[r²SCAN] PrHfSbO6 (P312): mass density = 6.97 g/cm³, formation energy with respect to competing phases = 47 meV/atom
[Boltzmann equation in r²SCAN+rVV10] tetragonal Cd3ZnS4 (I-42m, tetragonal), temperature: 300: r²SCAN+rVV10 κ_l,avg at T = 300 K = 8.12 W/mK, smallest principal value of the lattice thermal conductivity tensor at 300 K from the Boltzmann transport equation with r²SCAN = 7.53 W/mK, max/min LTC anisotropy at 300 K (DFT-r2SCAN + BTE) = 1.12, mean relative spectral width of the phonon modes at 300 K from Boltzmann transport theory at the r²SCAN level = 0.88 %, wave-like tunneling fraction of the lattice thermal conductivity at 300 K from the Boltzmann transport equation with r2SCAN = 1.18 %
[a photodiode's simulation (drift-diffusion, with HSE06's gap and AMSET on r²SCAN's bands)] Cu2ZnSiSe2S2 (C2): photodiode 3 dB bandwidth = 27.62 GHz, bandwidth-efficiency product = 21.436 GHz, saturation current density J_sat = 5952.4 A/cm², quantum efficiency at a wavelength of 470 nm = 78 %
[HSE] orthorhombic Ag2FeSiS4 (Pmn21, orthorhombic): computed E_gap = 3.0 eV
[the Boltzmann equation for a metal (r²SCAN, scaled by Ziman's formula, with PBEsol's spin-orbit correction)] W: ρ_ph(77 K) from Ziman's formula (r2SCAN, with any SOC correction) = 0.68 μΩ cm
[r²SCAN] monoclinic YFe10Si2 (C2/m, monoclinic): formation energy = -0.2 eV atom⁻¹
[HSE] hexagonal La2Si3O9 (P63/m, hexagonal): computed smallest valence-to-conduction band separation at the same k-point = 6.28 eV
[the Bethe-Salpeter equation (on r²SCAN's bands)] MgAl2GeN4 (Pmn21): S_1 exciton binding energy (BSE) = 0.193 eV, E(first bright exciton) − E(S_1) = 0.000 meV, energy of the first non-dark singlet exciton relative to the lowest singlet = 0.000 meV
[HSEsol] monoclinic Zn2TeS (Cm, monoclinic): static ε_r = 9
[vdW-DF-cx] Bi2OTe2 (P4/nmm): formation energy = -0.5 eV atom⁻¹
[r²SCAN] orthorhombic BaAu2SiSe4 (I222, orthorhombic): formation energy = -0.9 eV atom⁻¹
[r²SCAN+rVV10] V3Te2 (I4/mmm): formation energy = -0.3 eV atom⁻¹